gas-phase reaction CdCl2 → CdCl + Cl by PBE0-D3(BJ) → length of the Cd-Cl bond to the dissociating ligand before dissociation 2.262 Å, total Wiberg-Mayer bond order to the leaving ligand 0.51, relaxed force constant of the bond that breaks 232 N/m, q_Bader(LG), reactant (LG = leaving group) -0.54 e, vertical bond dissociation energy, electronic energy only 385 kJ mol⁻¹